We ran r²SCAN on Hf5O2N5 (space group Cm, monoclinic) and found that its width of hyperbolic range is 0.82 eV and its mean interband ε2 from 800 to 2500 nm is 3.3.
When Pt3AuB (space group C2/m, monoclinic) is calculated with r²SCAN, the width of hyperbolic range is 0.00 eV and the mean interband ε2 from 800 to 2500 nm is 40.
We ran r²SCAN on Ba2Mg6ZnIn (space group R-3m, rhombohedral) and found that its width of hyperbolic range is 0.00 eV and its mean interband ε2 from 800 to 2500 nm is 41.
When Zn2In2Ga (space group P4/mbm, tetragonal) is calculated with r²SCAN, the width of hyperbolic range is 0.00 eV and the mean interband ε2 from 800 to 2500 nm is 90.